Simulation summary

1. aluminum nitride, Mg substituting for Al neighboring Zn substituting for Al, charge 0, spin 1, about Cs symmetry, nucleus: N with 3 Al at 1.92 to 1.93 Å and 1 Zn at 2.13 Å, 3.36 Å from the atom with the most spin: PBEsol on HSE06 geometries isotropic ¹⁴N hyperfine coupling a 4.11 MHz, axial ¹⁴N hyperfine coupling b (A∥ = a + 2b) 7.91 MHz, quadrupole coupling eQVzz/h of ¹⁴N 3.29 MHz, net spin on the atom (in its Voronoi cell) 0.362 electrons
2. gallium nitride, Cd substituting for Ga neighboring Sn substituting for Ga, charge +1, spin 1/2, about Cs symmetry, nucleus: N with 3 Ga at 1.95 Å and 1 Cd at 2.25 Å, with the most spin: PBEsol on HSE06 geometries isotropic ¹⁴N hyperfine coupling a 7.85 MHz, axial ¹⁴N hyperfine coupling b (A∥ = a + 2b) 12.3 MHz, quadrupole coupling eQVzz/h of ¹⁴N 1.21 MHz, net spin on the atom (in its Voronoi cell) 0.259 electrons
3. h-BN (space group P63/mmc), B on N's site next to B on N's site, at the measured lattice, charge -1, spin 1/2, about Cs symmetry, nucleus: N with 3 B at 1.46 to 1.51 Å, 2.74 Å from the atom with the most spin, mean of 2 alike: HSE06 hybrid DFT isotropic ¹⁴N hyperfine coupling a 0.60 MHz, axial ¹⁴N hyperfine coupling b (A∥ = a + 2b) 0.56 MHz, quadrupole coupling eQVzz/h of ¹⁴N -0.29 MHz, field-gradient asymmetry η 0.53, net spin on the atom (in its Voronoi cell) 0.010 electrons, net p spin on the atom (in its PAW sphere) 0.004 electrons